According to r²SCAN + transition-state theory, interstitial hydrogen in amorphous indium gallium zinc oxide (In:Ga:Zn = 3:2:1) (realization no. 5 of the 174-atom cell) (remark: a learned potential made the glass; the activation energy is too high, to judge by measurements) has a log10 of the defect's diffusivity in cm²/s (charge +1, at 100 °C) of -15.2, a log10 of the defect's diffusivity in cm²/s (charge +1, at 200 °C) of -12.4, a log10 of the defect's diffusivity in cm²/s (charge +1, at 300 °C) of -10.7 and a log10 of the defect's diffusivity in cm²/s (charge +1, at 400 °C) of -9.4.

According to r²SCAN + transition-state theory, interstitial hydrogen in amorphous indium gallium zinc oxide (In:Ga:Zn = 1:2:1) (realization no. 7 of the 171-atom cell) (remark: a learned potential made the glass; the activation energy is too high, to judge by measurements) has a log10 of the defect's diffusivity in cm²/s (charge +1, at 100 °C) of -17.7, a log10 of the defect's diffusivity in cm²/s (charge +1, at 200 °C) of -14.2, a log10 of the defect's diffusivity in cm²/s (charge +1, at 300 °C) of -12.0 and a log10 of the defect's diffusivity in cm²/s (charge +1, at 400 °C) of -10.5.

According to HSE06 (relaxed in HSE06) + transition-state theory with r²SCAN prefactors, hydrogen interstitial in low-density a-InGaZnO$_4$ with a density of 5.53 g cm⁻³ (realization no. 4 of the 168-atom cell) (remark: a learned potential made the glass; the activation energy is too high, to judge by measurements; corrected for the glass's own relaxation) has a log10 of the defect's diffusivity in cm²/s (at 100 °C, Fermi level at the conduction band minimum, with trapping at charge -1) of -18.6, a log10 of the defect's diffusivity in cm²/s (at 200 °C, Fermi level at the conduction band minimum, with trapping at charge -1) of -15.1, a log10 of the defect's diffusivity in cm²/s (at 300 °C, Fermi level at the conduction band minimum, with trapping at charge -1) of -12.8 and a log10 of the defect's diffusivity in cm²/s (at 400 °C, Fermi level at the conduction band minimum, with trapping at charge -1) of -11.2.

According to HSE06 (relaxed in HSE06) + transition-state theory with r²SCAN prefactors, a-Ga$_2$O$_3$:H_i (realization no. 7 of the 180-atom cell) (remark: a learned potential made the glass; the activation energy is too high, to judge by measurements) has a log10 of the defect's diffusivity in cm²/s (charge +1, at 100 °C) of -17.7, a log10 of the defect's diffusivity in cm²/s (charge +1, at 200 °C) of -14.4, a log10 of the defect's diffusivity in cm²/s (charge +1, at 300 °C) of -12.2 and a log10 of the defect's diffusivity in cm²/s (charge +1, at 400 °C) of -10.7.